1. CaNbPd6 (space group P4/mmm), neutral palladium vacancy (VPd) (next to 2 Ca, 2 Nb and 8 Pd), pure-element reservoirs, 32-atom supercell: OFR2 (remark: doubtful: it includes the strain energy of another functional's geometry) formation energy 1.92 eV
2. SrMg8Zn4 (space group I4/mmm), neutral N interstitial, 52-atom cell, from the pure elements: r²SCAN formation energy -1.60 eV
3. Pd3NiSb8 (space group R-3), neutral antisite antimony on the palladium sublattice (SbPd), pure-element reservoirs, 24-atom supercell: HSE (remark: doubtful: it includes the strain energy of another functional's geometry) formation energy 1.99 eV
4. Cs3KS2 (space group P-4m2), neutral antisite cesium on the potassium sublattice (CsK), pure-element reservoirs, 24-atom supercell: DFT-LDA (remark: doubtful: it includes the strain energy of another functional's geometry) formation energy -0.27 eV
5. Nb2Mn3Pt (space group R-3m), neutral antisite platinum on the niobium sublattice (PtNb), pure-element reservoirs, 24-atom supercell: HSE (remark: doubtful: it includes the strain energy of another functional's geometry) formation energy -0.24 eV
6. MoPd4 (space group I4/m), neutral molybdenum vacancy (VMo), molybdenum-rich, 30 atoms/cell: PET-OMat-S (machine-learned potential) formation energy 2.12 eV
7. YTlSeTe (space group P-6m2), neutral selenium vacancy (VSe), pure-element reservoirs, 32-atom supercell: WC (remark: doubtful: it includes the strain energy of another functional's geometry) formation energy 4.28 eV
8. CsRbCa2Bi2 (space group P4mm), neutral Ca vacancy, 24-atom cell, from the pure elements: DFT-LDA (remark: doubtful: it includes the strain energy of another functional's geometry) formation energy 3.68 eV
9. Sc3Zn9Al2 (space group C2/m), neutral Zn vacancy (5-fold site), 28-atom cell, from the pure elements: TM (remark: doubtful: it includes the strain energy of another functional's geometry) formation energy 1.44 eV
10. La3Y2ScTe6 (space group C2/m), neutral yttrium vacancy (VY), pure-element reservoirs, 36-atom supercell: PET-OMAD-S (machine-learned potential) formation energy 1.61 eV
11. TiW2MoAl12 (space group Pmm2), neutral oxygen at an interstitial site (O_i), pure-element reservoirs, 32-atom supercell: HSE (remark: doubtful: it includes the strain energy of another functional's geometry) formation energy -1.35 eV
12. YNi4Sb2 (space group P42/mnm), neutral Y vacancy, 28-atom cell, from the pure elements: r²SCAN formation energy 2.68 eV
13. Mo2AsP (space group P-6m2), neutral phosphorus vacancy (VP), pure-element reservoirs, 36-atom supercell: N12 (remark: doubtful: it includes the strain energy of another functional's geometry) formation energy 4.16 eV
14. Nb2Ru2Au (space group P4/mbm), neutral Ru-on-Nb antisite, 30-atom cell, from the pure elements: GGA-PBEsol formation energy 1.38 eV
15. BaMg7Al5 (space group Cm), neutral magnesium vacancy (VMg) (next to 6 Al, 1 Ba and 7 Mg), pure-element reservoirs, 26-atom supercell: PET-OMAD-S (machine-learned potential) formation energy 1.01 eV
16. LaTiO3 (lanthanum titanium trioxide) (space group P-1), neutral lanthanum vacancy (VLa), pure-element reservoirs, 30-atom supercell: r2SCAN+SOC (remark: doubtful: it includes the strain energy of another functional's geometry) formation energy 4.53 eV